Calculated properties

When an O atom (bonded to 2 In, 1 Ga and 1 Zn; 3.45 Å from the defect) at an O vacancy (charge +2; the missing O was bonded to 1 In, 2 Ga and 1 Zn; nearest metals Ga at 2.1 Å, Ga at 2.2 Å, In at 2.5 Å, Zn at 2.8 Å and Ga at 3.7 Å) in a-InGaZnO4 at a low density of 5.53 g/cm³ is calculated with r2SCAN (remark: such values missed their lab check; a learned potential made the glass), the quadrupole coupling C_Q of ¹⁷O is 4.60 MHz and the field-gradient asymmetry η is 0.73.